crystal, space group, theory, electron mass m* in the basal (ab) plane [m0], me*[001] [m0]
mackinawite (iron(II) sulfide), P4/nmm, r²SCAN+rVV10, 1.4, 1.8
Bi4 Hf1 Ni4 Zr2, I4̄2m, r2SCAN, 0.29, 0.85